{"compound": "OH-terminated α-cristobalite SiO2(101) with 4.9 single Si-OH groups per nm²", "system": "band of the O-H stretch of weakly hydrogen-bonded OH bonded to Si (the higher in wavenumber of 2 such; 2 modes per cell) at the reacting site before the step O-H* + SiMe3(NEt2) → O-SiMe2(NEt2)* + CH4, in-plane cell area of 1.6 nm²", "method": "r2SCAN+rVV10", "remark": "not checked against measurements", "infrared intensity I⊥ (per cell, field perpendicular to the surface plane) [km/mol]": 8.4}